Calculated properties

The reaction MoCl5 → MoCl4* + Cl* on CoSi2(111) terminating in a Si-Co-Si sandwich layer, without adsorbates (cell footprint 1.10 nm², gas pressure set to 10 Pa) was studied in transition-state theory on rev-vdW-DF2//r2SCAN+rVV10 (remark: this method missed its lab check on sticking probabilities; a lower, reacted state exists; the product can fall back, so it assumes a further step that takes 1 s), where its log10 of the net rate per site in s⁻¹, ignoring competing reactions (150 °C) equals 2.3, its log10 of the net rate per site in s⁻¹, ignoring competing reactions (250 °C) equals 1.9, its log10 of the net rate per site in s⁻¹, ignoring competing reactions (350 °C) equals 1.6 and its log10 of the net rate per site in s⁻¹, ignoring competing reactions (450 °C) equals 1.3.